Calculated properties

When La2NiFeO6 (P21/c) is calculated with r²SCAN, the mass per unit volume is 6.92 g/cm3, the energy relative to competing phases is 5 meV atom⁻¹ and the atomization energy per atom is 6.06 eV per atom. When ScTlRb$_2$Br$_6$ (Fm-3m) is calculated with r2SCAN+rVV10, the mass per unit volume is 4.00 g/cm3, the energy relative to competing phases is 71 meV atom⁻¹ and the atomization energy per atom is 3.45 eV per atom. When RhNiLaNaO$_6$ (Cm) is calculated with r²SCAN, the mass per unit volume is 6.14 g/cm3, the energy relative to competing phases is 102 meV atom⁻¹ and the atomization energy per atom is 4.93 eV per atom. When Co$_2$Na$_3$SiO$_6$ (C2/m) is calculated with r²SCAN, the mass per unit volume is 4.61 g/cm3 and the atomization energy per atom is 4.73 eV per atom. When KCoO2 (I-42d) is calculated with PBEsol, the mass per unit volume is 3.82 g/cm3 and the DOS(E$_F$) is 0.29 per eV per atom. Experimentally, KCoO2 (tetragonal, P4/nmm) has a density of 3.65 g/cm³ (powder, directly measured, not X-ray density). We ran PBE on Pd$_4$Ho$_3$Ge$_4$ (Immm) and found that its mass per unit volume is 9.73 g/cm3, its energy relative to competing phases is -8 meV atom⁻¹ and its DOS(E$_F$) is 0.64 per eV per atom. We ran r²SCAN on CsF (I4/mcm) (spin-restricted) and found that its mass per unit volume is 3.41 g/cm3 and its atomization energy per atom is 3.58 eV per atom. Experiment gives CsF (Fm-3m) a density of 4.64 g/cm³ (single crystal) and a cohesive energy of 711 kJ/mol (heats of formation). We ran r²SCAN on ZrHf$_2$O$_6$ (P4$_2$/nmc) and found that its mass per unit volume is 9.00 g/cm3, its energy relative to competing phases is 41 meV atom⁻¹ and its atomization energy per atom is 7.68 eV per atom.